Calculated properties

| crystal | space group | functional | result | expt. |
|---|---|---|---|---|
| PdMo4P5 | P6_3/mmc | PBEsol, Reuss's bound at 300 K | Reuss bulk modulus at 300 K by PBEsol 209.2 GPa | - |
| SnNa5Sb4 | P4/m | r²SCAN+rVV10 | least plasma energy over polarisations 3.03 eV; share of sunlight that a flat surface absorbs 31 %; plasmonic quality −ε1/ε2 at 633 nm 3.74; reflectance at 633 nm 66 % | - |
| AgInS2 (silver indium sulfide) | R-3m | r²SCAN | calculated band gap 0.40 eV | AgInS2 (chalcopyrite, I-42d): band gap 1.87 eV (300 K) |
| V2ScCsO7 | R3m | r²SCAN | density 3.25 g/cm³; cohesive energy 5.97 eV/atom | - |